Calculated properties

CsNaZrF6 in F-43m (temperature: 300) was studied in r²SCAN, where its r2SCAN-BTE phonon thermal conductivity at 300 K, maximised over all directions equals 0.99 W/(m·K), its lattice thermal conductivity along the least conductive direction at 300 K (BTE, r2SCAN) equals 0.99 W/(m·K), its κL anisotropy (max/min) at 300 K from the r²SCAN phonon BTE equals 1.00, its directionally averaged lattice thermal conductivity κl at 300 K for a monoisotopic composition (Peierls–Boltzmann equation, r2SCAN) equals 0.99 W/(m·K), its average frequency-normalised phonon linewidth at 300 K (Boltzmann transport, r2SCAN) equals 6.0 % and its coherence fraction κC/(κP + κC) at 300 K from r2SCAN BTE calculations equals 18 %.